rhombohedral Cl6Cu2Sn in R-3, #148, freestanding sheet, 1 layer / r2SCAN+rVV10 / formation energy: -0.9 eV per atom
ScRuNiSi2 in I-4m2, (100) surface, 9.6 Å film / r²SCAN / electron work function: 4.6 eV
In5GaN3PAs2 in Cm / PET-OMAD-S (machine-learned potential) / V/N: 20 Å^3/atom
calcite CCaO3, B-on-C substitution, 1 in 8 / PBEsol / computed max. energy gap near E_F: 4.941 eV / computed E_LUMO − E_HOMO: 0.024 eV